First-principles data

crystal, space group, system, method, remark, energy relative to the P-6m2 order with 38% unlike pairs [meV/atom]
hexagonal Br2ClK3, P-6m2, "P-6m2 ordering, 19% unlike pairs", rSCAN, doubtful: it includes the strain energy of another functional's geometry, 1.528
trigonal BrCl2K3, P3m1, -, GGA-PBE, -, -1.579
Ba3SeTe2, P3m1, P3m1 order with 12% unlike pairs, PET-OMat-S (machine-learned potential), -, -6.399